Calculated properties

With ωB97M-V//ωB97X-D3(BJ), we obtain for the gas-phase dissociation EtCpH⁺ → C5H5⁺ (SMILES [C]1=CC=CC1) + C2H5 (parent molecule: 1-ethylcyclopentadiene) (remark: not checked against measurements; a ground state's spin is unsure) a D(0 K) of 5.00 eV.

Calculations on the gas-phase reaction GeH3(SH)⁻ → GeH2(SH)⁻ + H with ωB97M-V//ωB97X-D3(BJ) (remark: not checked against measurements; the ion is at best metastable) yield a D(0 K) of 1.20 eV.

Calculations on the dissociation of gas-phase AlCl(NH3)⁺ into Al(NH3)⁺ and Cl with ωB97M-V//ωB97X-D3(BJ) (remark: not checked against measurements) yield a D(0 K) of 2.63 eV.

With ωB97M-V//ωB97X-D3(BJ), we obtain for the gas-phase fragmentation of AlH⁺ to H⁺ and neutral Al (remark: not checked against measurements) a D(0 K) of 8.37 eV.